First-principles data

scandium chromium oxide (ScCrO$_{4}$) in #141, initial structure Fddd
functional: r2SCAN meta-GGA
density of states within about 0.4 eV of the Fermi level: 0.323 states/eV per atom
spin polarisation near the Fermi level: 99.81 %
largest spin moment on one atom: 1.025 μB
energy relative to the I41/amd structure: 0.000 meV/atom

gamma-MnS in #186, spin-parallel state
functional: rev-vdW-DF2
density of states within about 0.4 eV of the Fermi level: 0.548 states/eV per atom
spin polarisation near the Fermi level: -59.62 %
largest spin moment on one atom: 4.291 μB
experiment: MnS (wurtzite, P63mc): ordered moment 5 μB (for Mn)